First-principles data

Li2BaSiSSe3 (Cm), Br substituting for Se (site 1 of 2), 1 in 12 by AM05 (remark: doubtful: it includes the strain energy of another functional's geometry) → substitution energy E_sub 1.1 eV
trigonal MgZnO₂ (P3m1), substitutional Ag on the Mg site (Ag_Mg) (site 2 of 3), 1 in 9 by PET-OMat-S (machine-learned potential) → substitution energy E_sub 6.1 eV
monoclinic MgNiP₂O₇ (C2), substitutional S on the O site (S_O) (site 1 of 4), 1 in 21 by DFT (r2SCAN) → substitution energy E_sub 4.8 eV
MoNiAl10 (R-3), Li substituting for Ni, 1 in 4 by DFT-PBEsol → substitution energy E_sub 0.3 eV
orthorhombic Cu₂ZnSnS₄ (Pmn2₁), substitutional Hg on the Zn site (Hg_Zn), 1 in 4 by r2SCAN+D3(BJ)+SOC (remark: doubtful: it includes the strain energy of another functional's geometry) → substitution energy E_sub 1.5 eV
trigonal NbMoCoAl₉ (P312), substitutional Ag on the Al site (Ag_Al) (site 3 of 4), 1 in 27 by r2SCAN+SOC → substitution energy E_sub 1.3 eV
tetragonal Ir₅Sn₇ (I4mm), substitutional Pt on the Ir site (Pt_Ir) (9-fold site), 1 in 15 by DFT (r2SCAN) → substitution energy E_sub -0.3 eV
RuSn2 (I4/mcm), Ti substituting for Sn, 1 in 16 by hybrid DFT (HSE06) → substitution energy E_sub -0.6 eV
hexagonal Pt₂SnSi₂ (P6₃/mmc), substitutional Ga on the Sn site (Ga_Sn), 1 in 8 by BLYP (remark: doubtful: it includes the strain energy of another functional's geometry) → substitution energy E_sub -0.5 eV
YAgS2 (P212121), Br substituting for S (site 2 of 2), 1 in 16 by hybrid DFT (HSE06) → substitution energy E_sub 1.4 eV
tetragonal CdAs₂ (I4₁22), substitutional Cu on the Cd site (Cu_Cd), 1 in 8 by MACE-MPA-0 (machine-learned potential) → substitution energy E_sub 0.7 eV
trigonal Hf₂TiC₃ (P3̄m1), substitutional P on the C site (P_C) (site 3 of 4), 1 in 24 by DFT (r2SCAN) → substitution energy E_sub 1.0 eV